Computed values

[HISS] an N vacancy near the interface of SiO2 on GaN(1-100), 0.6 Å into the GaN from interface 2, at a site bonded to 3 Ga + 1 Si (remark: one site in one model; the defect moves or rebonds away from this site; includes a wider rearrangement of the stack; not converged with the cell's size; the same calculation in HSE06 missed its lab check): transition level above valence band of GaN (+3/+1) = 1.68 eV